1. CaGeSi (R-3m): r²SCAN Ca 3d projected DOS at the Fermi level (states/eV per Ca atom) 0.16, Ge 4s projected DOS at the Fermi level (states/eV per Ge atom) 0.003, Ge 4p projected DOS at the Fermi level (states/eV per Ge atom) 0.045, Si 3p projected DOS at the Fermi level (states/eV per Si atom) 0.14
2. Hf2TiS4 (C2/m): r²SCAN Hf 5d projected DOS at the Fermi level (states/eV per Hf atom) 0.48, Ti 3d projected DOS at the Fermi level (states/eV per Ti atom) 1.12, S 3p projected DOS at the Fermi level (states/eV per S atom) 0.060